WC gives Ta (Im-3m) a density of states within about 0.2 eV of the Fermi level of 1.313 states/eV per atom and a mean Fermi velocity of 6.111 10⁵ m/s.
WC predicts that orthorhombic VNb2N3 (Immm) (P = 1.5 GPa) has a density of states within about 0.2 eV of the Fermi level of 0.590 states/eV per atom, a spin polarisation near the Fermi level of 17.29 % and a largest spin moment on one atom of 0.815 μB.
revPBE+D3(BJ) gives cubic GaCuK2H6 (Fm-3m) (P = 3 GPa) a density of states within about 0.2 eV of the Fermi level of 0.107 states/eV per atom.
vdW-DF predicts that tetragonal TlI3 (I4/mmm) (remark: doubtful) has a density of states within about 0.2 eV of the Fermi level of 0.851 states/eV per atom and a mean Fermi velocity of 5.048 10⁵ m/s.
PBEsol predicts that Hf2ZrCN2 (Imm2) (+2% biaxial strain in the (001) plane, other dimensions held) has a density of states within about 0.2 eV of the Fermi level of 0.266 states/eV per atom.
PW91 predicts that trigonal SnEuNAs (P3m1) (remark: doubtful) has a density of states within about 0.2 eV of the Fermi level of 0.667 states/eV per atom and a spin polarisation near the Fermi level of -1.38 %.
PBEsol predicts that hexagonal close-packed Nb has a density of states within about 0.2 eV of the Fermi level of 1.412 states/eV per atom and a mean Fermi velocity of 4.626 10⁵ m/s.
PBEsol predicts that RuPdNi2Ge4 (Pm) (+1% biaxial strain in the (001) plane) has a density of states within about 0.2 eV of the Fermi level of 0.361 states/eV per atom, an energy relative to the unstrained cell of 1.950 meV/atom and a mean in-plane stress, positive in tension of 2.288 GPa.
PBE gives tetragonal NbTiSr2O6 (P4/mmm) (+2.4% uniaxial deformation along [001]) a density of states within about 0.2 eV of the Fermi level of 0.195 states/eV per atom.
PBEsol gives Sn4ZnSe5 (I4/mmm) (at 2 GPa) a density of states within about 0.2 eV of the Fermi level of 0.112 states/eV per atom.
r²SCAN gives InBi (F-43m) (remark: doubtful) a density of states within about 0.2 eV of the Fermi level of 0.046 states/eV per atom.
PBEsol gives orthorhombic TiZrSe4 (Cmmm) (remark: doubtful) a density of states within about 0.2 eV of the Fermi level of 0.158 states/eV per atom.
r²SCAN predicts that rhombohedral Bi2CuAgLi4 (R3m) has a density of states within about 0.2 eV of the Fermi level of 0.022 states/eV per atom.
AM05 predicts that orthorhombic TiZrHfN3 (Imm2) (+1.5% uniaxial deformation along [100], cell otherwise fixed) has a density of states within about 0.2 eV of the Fermi level of 0.381 states/eV per atom.
PBE gives ZrRuSi (P-62m) a density of states within about 0.2 eV of the Fermi level of 0.461 states/eV per atom.
PBEsol predicts that trigonal NiAl2 (P-3m1) has a density of states within about 0.2 eV of the Fermi level of 0.383 states/eV per atom, a mean Fermi velocity of 6.331 10⁵ m/s, a Drude plasma energy (mean over directions) of 6.418 eV, a Drude plasma energy (in the basal plane) of 6.409 eV, a Drude plasma energy (along c) of 6.436 eV and a resistivity times mean free path, ρλ (mean over directions) of 9.324 10⁻¹⁶ Ω m².
PW91 gives 15R-SiC a density of states within about 0.2 eV of the Fermi level of 0.147 states/eV per atom.
PW91 gives tetragonal FeMnBi2O6 (P4/mmm) (P = 4 GPa) a density of states within about 0.2 eV of the Fermi level of 0.372 states/eV per atom, a spin polarisation near the Fermi level of -43.01 % and a largest spin moment on one atom of 3.249 μB.
PBE predicts that rhombohedral FeMn3Si4 (R3) has a density of states within about 0.2 eV of the Fermi level of 0.710 states/eV per atom, a spin polarisation near the Fermi level of -52.94 % and a largest spin moment on one atom of 0.898 μB.
PBE gives TaWN2 (P3m1) (+2% biaxial strain in the (11-20) plane) a density of states within about 0.2 eV of the Fermi level of 0.760 states/eV per atom, a mean Fermi velocity of 2.657 10⁵ m/s, an energy relative to the unstrained cell of 10.32 meV/atom and a mean in-plane stress, positive in tension of 6.462 GPa.
rev-vdW-DF2 gives rhombohedral TiGe (R-3m) (at the lattice parameters of PbGe) a density of states within about 0.2 eV of the Fermi level of 1.279 states/eV per atom, a mean Fermi velocity of 2.610 10⁵ m/s, a spin polarisation near the Fermi level of 30.64 % and a largest spin moment on one atom of 0.733 μB.
PBEsol gives rhombohedral CuSbS2 (R3m) a density of states within about 0.2 eV of the Fermi level of 0.546 states/eV per atom and a mean Fermi velocity of 4.813 10⁵ m/s.
PBE gives tetragonal Pt2GeSi (P4/mmm) (P = 4 GPa) a density of states within about 0.2 eV of the Fermi level of 0.502 states/eV per atom and a mean Fermi velocity of 6.431 10⁵ m/s.
WC gives Ni4GeSi3 (R3) (+2.4% uniaxial strain along [1-100]) a density of states within about 0.2 eV of the Fermi level of 0.338 states/eV per atom.
LDA gives ZrAl3-type TlPd3 (I4/mmm) ((110) plane strained biaxially by +1.5%, remaining dimensions unchanged) (remark: doubtful) a density of states within about 0.2 eV of the Fermi level of 0.334 states/eV per atom.
LDA gives orthorhombic Ni2GeSi (Pmc2_1) ([001]–[010] shear strain: +2.25%) a density of states within about 0.2 eV of the Fermi level of 0.270 states/eV per atom, an energy relative to the unstrained cell of 2.681 meV/atom and a shear stress of 3.094 GPa.
r²SCAN predicts that TiW (Cmmm) has a density of states within about 0.2 eV of the Fermi level of 1.312 states/eV per atom and a mean Fermi velocity of 4.154 10⁵ m/s.
r2SCAN+D3(BJ) gives trigonal TiHf2Se4Te2 (P3m1) ((0001) plane strained biaxially by +0.8%) (remark: doubtful) a density of states within about 0.2 eV of the Fermi level of 0.136 states/eV per atom.
PBE+D3(BJ) gives monoclinic NbInS2Se2 (Pm) (-0.75% uniaxial deformation along [001]) a density of states within about 0.2 eV of the Fermi level of 0.260 states/eV per atom, an energy relative to the unstrained cell of 0.273 meV/atom and a uniaxial stress, positive in tension of -0.517 GPa.
PBE+D3 gives Cu a density of states within about 0.2 eV of the Fermi level of 0.298 states/eV per atom and a mean Fermi velocity of 10.93 10⁵ m/s.
revPBE gives Mg3B5C (Amm2) a density of states within about 0.2 eV of the Fermi level of 0.152 states/eV per atom.
LDA (VWN) predicts that tetragonal ZrHfN2 (P4/mmm) has a density of states within about 0.2 eV of the Fermi level of 0.315 states/eV per atom and a mean Fermi velocity of 9.835 10⁵ m/s.